formula & symmetry & method & result \\
\hline
InCu$_{3}$O$_{6}$ & Cmmm & HSE06 & calculated band gap 1.85 eV \\
Ni4Zn & I4/m & r2SCAN & nearest neighbours (Ni–Ni) 2.45 Å; nearest neighbours (Ni–Zn) 2.48 Å \\